How well do first-principles methods describe Cs3SnPSe7 (P-1)?

Band gap. Experiment gives 2.09 eV (triclinic). Calculations give 2.43 eV with hybrid DFT (HSE06) and 1.86 eV with r2SCAN+rVV10.

Density. Measurements give 4.297 g/cm³ (triclinic, calculated from X-ray cell). Calculations give 4.36 g/cm³ with r2SCAN+rVV10.